| crystal | symmetry | system | method | remark | result |
|---|---|---|---|---|---|
| VRuSi | P-62m | - | DFT-PBE | - | volume 13.7 Å³ per atom |
| WSnSe4 | Pmn21 | - | DFT (r2SCAN) | - | density of states within about 0.4 eV of the Fermi level 0.363 states/eV per atom |
| ζ′-Ag2Ga | - | +1% biaxial strain in the (0001) plane, other dimensions held | PET-OMat-S (machine-learned potential) | - | energy relative to the unstrained cell 1.984 meV/atom; mean in-plane stress, positive in tension 1.792 GPa |
| Mn3Co3Pt2 | P-4m2 | +0.5% uniaxial strain along [001] | DFT-PBE | - | lattice constant a 3.687 Å; lattice constant c 7.666 Å; density 11.66 g/cm³; mean distance to the nearest neighbour 2.605 Å; shortest distance from Co to its first shell of neighbours 2.604 Å; longest distance from Co to its first shell of neighbours 2.712 Å |
| CuZr | Cm | - | DFT-PBEsol | - | shortest distance from Cu to another atom 2.515 Å |
| Mo3ReS6Se2 | P3m1 | +4.5% biaxial strain in the (0001) plane | GFN1-xTB (tight binding) | doubtful: it relaxed to a cell whose proportions differ from the given one's by over 8% | theoretical band gap 0.00 eV |
| TiSi2O6 | C2 | -1.5% biaxial strain in the (001) plane | HSEsol | - | theoretical smallest direct gap 6.034 eV |
| ordered Mg0.5Cd0.5SnAs2 | I-4 | - | PET-OMat-S+D3(BJ) (machine-learned potential) | without LO-TO splitting | highest zone-center phonon 291 cm⁻¹ |
| ordered HfGe0.5Si0.5O4 | I-4 | +1.6% biaxial strain in the (001) plane, other dimensions held | DFT-PBEsol | - | theoretical smallest direct gap 4.369 eV |
| Sc2SiGeO7 | Cm | - | DFT-PBEsol | doubtful | hole mass (harmonic mean over directions) 2.857 m_e |
| ordered Hf0.5Zr0.5TaSi2 | Pmm2 | -1% biaxial strain in the (001) plane | DFT-PBE | - | density of states within about 0.2 eV of the Fermi level 0.520 states/eV per atom; mean in-plane stress, positive in tension -1.658 GPa |
| SnCSi2O8 | C2 | -2.25% biaxial strain in the (001) plane, other dimensions held | MACE-MPA-0 (machine-learned potential) | - | energy relative to the unstrained cell 2.788 meV/atom; mean in-plane stress, positive in tension -1.691 GPa |
| Ga8Te3Se3S2 | Pm | +4.5% shear strain between [100] and [010] | PBE+D3(BJ) | - | hole mass (harmonic mean over directions) 0.216 m_e; energy relative to the unstrained cell 5.122 meV/atom; shear stress 1.417 GPa |
| Ga3Ge2 | R-3m | - | PET-OMat-S (machine-learned potential) | doubtful: it includes the strain energy of another functional's geometry | formation energy 0.13 eV per atom |
| cubic Ba2BiTaO6 | - | - | SevenNet-l3i5 (machine-learned potential) | - | volume 16.4 Å³ per atom |
| GeSi2C2 | R3m | - | rev-vdW-DF2 | - | lattice constant a 2.895 Å; lattice constant c 52.55 Å; density 3.992 g/cm³; mean distance to the nearest neighbour 1.960 Å; shortest distance from Si to its first shell of neighbours 1.835 Å; longest distance from Si to its first shell of neighbours 2.895 Å |
| ordered SrHf0.5Ti0.5O3 | Pmm2 | +1.5% biaxial strain in the (001) plane | DFT-PBEsol | - | volume 13.2 Å³ per atom |
| FeGa2P3O12 | C2 | - | DFT (r2SCAN) | - | largest spin moment on one atom 4.120 μB |
| BaPSe3 | P2_1/c | +0.8% uniaxial strain along [001] | DFT-PBE | doubtful | electron effective mass 1.11 electron masses |
| AgCuAl3 | Cm | - | DFT (LDA) | - | theoretical band gap 0.00 eV |
| MnMoGa2 | P21/m | - | revPBE | - | theoretical band gap 0.00 eV |
| MgZnTe2 | P3m1 | +1.6% biaxial strain in the (0001) plane | GLLB-SC | - | theoretical smallest direct gap 2.055 eV |
| ordered Ta0.5Nb0.5VO5 | Pm | - | revPBE | - | hole mass (harmonic mean over directions) 2.581 m_e |
| CuCd4As3 | P-6m2 | at 6 GPa | DFT-PBEsol | - | change in volume -9.603 % |
| β-Sn3N4 | P63/m | -1.5% uniaxial strain along [0001] | DFT-PBE | - | energy relative to the unstrained cell 2.502 meV/atom; uniaxial stress, positive in tension -3.169 GPa |
| 2H-CuGaO2 | - | +3% biaxial strain in the (0001) plane | PET-OMAD-S+D3(BJ) (machine-learned potential) | - | energy relative to the unstrained cell 16.28 meV/atom; mean in-plane stress, positive in tension 7.684 GPa |
| Bi7As3 | Cm | - | DFT (LDA) | without LO-TO splitting | highest zone-center phonon 216 cm⁻¹ |
| 2H-ScCuO2 | - | +2.4% biaxial strain in the (10-10) plane, other dimensions held | DFT (r2SCAN) | without LO-TO splitting | highest zone-center phonon 683 cm⁻¹ |
| Sr3Ni2O5 | Cm | - | DFT (r2SCAN) | - | largest spin moment on one atom 0.950 μB |
| Sr3SnTi2O9 | P4/mmm | - | MACE-MPA-0 (machine-learned potential) | - | volume 12.8 Å³ per atom |
| MnFeCo2Ni4 | Pmm2 | +1.5% biaxial strain in the (001) plane | MEAM (force field) | - | volume 11.4 Å³ per atom |
| LuSiGeNbO8 | I-4m2 | - | DFT-PBE | without LO-TO splitting | highest zone-center phonon 1001 cm⁻¹ |